## α-cristobalite SiO<sub>2</sub>(101) surface with 2.4 OSi(CH3)3 and 2.4 OH groups per nm², C atom (in a molecule with no bond to the surface; bonded to 2 H, O and C) of intact adsorbed BuOH, coverage = 0.61/nm2
PBEsol ΔSCF on r2SCAN+rVV10 geometries results
remark: its lab check passed, but had no case like this; one of several forms of this termination
C 1s BE (vs. E<sub>vac</sub> of the adsorbate-free surface, one-point calibration to experiment): 290.96 eV

## Ni2Al3 (P-3m1), S migration by the interstitial mechanism, at rest S takes a site of Ni and pushes that atom out, in the fastest direction, within the (001) plane, under 1 bar of S2, as if the solution stayed dilute and no compound formed
r2SCAN+rVV10 + harmonic transition-state theory on rescaled r2SCAN geometries and vibrations results
remark: not checked against measurements; the lowest interstitial has a host atom off its site, which may take a high barrier to reach; in the undisturbed crystal it would dissolve less, bind to vacancies more strongly and perhaps move faster; one saddle of the network is mostly a move of host atoms, with an assumed prefactor; reaching this path from the most stable site may cost more
base-10 logarithm of the permeability in atoms per meter per second at 100 °C: 0.0
base-10 logarithm of the permeability in atoms per meter per second at 400 °C: 7.9
base-10 logarithm of the permeability in atoms per meter per second at 800 °C: 11.5